Computed values

Au4 Pb1 Rb2 in #216
functional: DFT (PBE)
D_calc: 7.43 g/cc
energy relative to competing phases: 52 meV per atom
E_coh per atom: 2.60 eV/atom
total density of states (TDOS) at E_F: 0.19 per eV per atom

Cs2 F5 Nb1 O1 in #107
functional: GW (G0W0@r2SCAN)
theoretical E_gap: 8.47 eV

Re1 Zn1 in #164
functional: DFT (r2SCAN)
net magnetization: 0.00 μB per atom

O10 Pb2 Ta3 Tl1 in #25
functional: DFT (r2SCAN)
net magnetization: 0.00 μB per atom

Ga2 Pd3 Sr1 in #191
functional: DFT (r2SCAN)
signed spin polarisation of the current (majority +, minority −): 0.0 %

Ba1 Hg1 In3 in #107
functional: r2SCAN+rVV10
width of the hyperbolic energy window: 0.00 eV
C* (CIE L*C*h): 4
CIE L*: 80
colour coordinate a*: 1
b* (yellowness/blueness): -4
minimum ħω_p over polarizations: 3.92 eV

Ag3O2 in Immm
functional: DFT (PBEsol)
cell volume per atom: 13.7 Å³/atom

ordered K₀.₅Na₀.₅GaAl in #99
functional: DFT (PBEsol)
phonon-limited electrical resistivity at 300 K in the lowest-resistivity direction: 32.41 uOhm cm
resistivity anisotropy ρ_max/ρ_min: 5.03
electron-phonon resistivity at 77 K in the Ziman approximation: 8.55 uOhm cm
phonon-limited TCR at 300 K: 0.35 % per K
τ_Drude(300 K): 6.0 fs
DFT-PBEsol intraband plasma frequency: 4.29 eV

As3 Li1 O12 Sn2 in #35
functional: r2SCAN+rVV10
net magnetization: 0.00 μB per atom

Cs2 Nb3 O12 Tc1 in #198
functional: DFT (r2SCAN)
cell volume per atom: 15.9 Å³/atom

Zr3Re3SiP2 in P-62m
functional: DFT (PBEsol)
D_calc: 11.09 g/cc
total density of states (TDOS) at E_F: 0.30 per eV per atom

Pd2 Sb1 in #225
functional: r2SCAN, for the best-conducting or the mean polarisation
ħω_p of the lowest plasmon (most conductive polarisation or polarisation average): 15.32 eV